vdW-DF2 predicts that the point defect v<sub>Se</sub> (q = 0) (site 4 of 5) in NbW<sub>3</sub>S<sub>3</sub>Se<sub>5</sub> (space group Pm) (24-atom supercell, referenced to the pure elements) (remark: doubtful: it includes the strain energy of another functional's geometry) has an E<sub>f</sub> of 1.44 eV.
optB88-vdW predicts that a neutral C interstitial in Mo6CoPt (space group P4/mmm) (32-atom cell, from the pure elements) (remark: doubtful: it includes the strain energy of another functional's geometry) has an E<sub>f</sub> of -0.36 eV.
vdW-DF2 predicts that the point defect v<sub>Hf</sub> (q = 0) (3-fold site) in hafnium gallium nitride (Hf<sub>4</sub>GaN<sub>2</sub>) (space group P2<sub>1</sub>/m) (28-atom supercell, referenced to the pure elements) (remark: doubtful: it includes the strain energy of another functional's geometry) has an E<sub>f</sub> of 0.76 eV.
PET-OMat-S (machine-learned potential) gives the point defect H<sub>i</sub> (q = 0) in K-Ga compound KGa (space group Pnma) (32-atom supercell, Ga-rich conditions) an E<sub>f</sub> of 0.01 eV.
DFT (PBEsol) gives the point defect v<sub>As</sub> (q = 0) (site 1 of 2) in Ga<sub>6</sub>SbAs<sub>5</sub> (space group P31m) (36-atom supercell, referenced to the pure elements) (remark: doubtful) an E<sub>f</sub> of 2.53 eV.
PET-OMat-S (machine-learned potential) predicts that a neutral P-on-As antisite (site 2 of 4) in Ga6PAs4Sb (space group Cm) (36-atom cell, from the pure elements) has an E<sub>f</sub> of -0.13 eV.
r²SCAN+SOC predicts that the point defect v<sub>C</sub> (q = 0) (next to 3 Hf and 3 Mo) in titanium hafnium molybdenum carbide (Ti<sub>2</sub>Hf<sub>2</sub>MoC<sub>5</sub>) (space group R-3m) (40-atom supercell, referenced to the pure elements) (remark: doubtful: it includes the strain energy of another functional's geometry) has an E<sub>f</sub> of 0.29 eV.
PET-OMat-S (machine-learned potential) gives the point defect v<sub>Pt</sub> (q = 0) (site 2 of 3) in Fe-Co-Pt compound FeCo<sub>4</sub>Pt<sub>5</sub> (space group Pmmm) (40-atom supercell, referenced to the pure elements) an E<sub>f</sub> of 2.08 eV.
SevenNet-l3i5 (machine-learned potential) gives the point defect v<sub>Sc</sub> (q = 0) (site 2 of 2) in scandium lead zirconium oxide (Sc<sub>2</sub>PbZrO<sub>6</sub>) (space group R3) (70-atom supercell, referenced to the pure elements) (remark: doubtful) an E<sub>f</sub> of 8.23 eV.
vdW-DF-C09 gives the point defect Sn<sub>Pt</sub> (q = 0) (site 2 of 3) in Ba-Pt-Ga-Sn compound Ba<sub>2</sub>Pt<sub>4</sub>Ga<sub>3</sub>Sn (space group P-4m2) (30-atom supercell, referenced to the pure elements) (remark: doubtful: it includes the strain energy of another functional's geometry) an E<sub>f</sub> of 0.80 eV.
DFT (PBEsol) gives the point defect Hg<sub>P</sub> (q = 0) in cesium mercury phosphide (Cs<sub>4</sub>HgP<sub>2</sub>) (space group R-3m) (28-atom supercell, referenced to the pure elements) an E<sub>f</sub> of 1.49 eV.
PET-OMat-S (machine-learned potential) predicts that a neutral Ti-on-Ir antisite in TiIrSi (space group Pnma) (24-atom cell, from the pure elements) has an E<sub>f</sub> of 1.34 eV.